Q: What does DFT (r2SCAN) give for CuMg2AlSe4 (space group I-42m)?
A: The hole polaron effective mass is 2.9 m0.